* OH-terminated amorphous SiO2 (4.1 OH nm⁻²), Cl atom (in a molecule with no bond to the surface; bonded to 3 F) of intact adsorbed ClF3, areal coverage of 0.69 per square nanometer: PBEsol ΔSCF on r2SCAN+rVV10 geometries (remark: its lab check passed, but had no case like this; one small patch, and a learned potential made the glass; the surface is metastable, as it has a lower form; less sure, as electrons probably drifted into a level that the hole pulls down; a charge-transfer final state, so the main line may lie higher) chlorine 2p3/2 ionisation energy referred to the adsorbate-free surface's vacuum level after calibration against a single measured line 210.88 eV
* gas-phase reaction SnH3(OH) → SnH2 + H2O: transition-state theory on PBE0-D3(BJ) (remark: not checked against measurements) decadic logarithm of k∞ in s⁻¹ at a temperature of 200 °C -8.4, decadic logarithm of k∞ in s⁻¹ at a temperature of 300 °C -4.6, decadic logarithm of k∞ in s⁻¹ at a temperature of 400 °C -1.9